Simulation summary

| compound | system | functional | remark | shortest bond length Pt-Pt [Å] | longest bond length Pt-Pt [Å] | bond length Pt-O (to the adsorbate) [Å] |
|---|---|---|---|---|---|---|
| Pt(111) slab with a p(2×2) array of O adatoms in threefold fcc positions (¼ monolayer) | surface Pt atom (bonded to 9 Pt, and to O of the adsorbate; 1.1 Å below the adsorbate-free surface's top heavy atom) beside reacted acetic acid (split into C2H3O (on O and Pt) and OH (on Pt)), at a coverage of 0.94/nm² | r²SCAN+rVV10 | other products may be lower | 2.71 | 2.88 | 1.98 |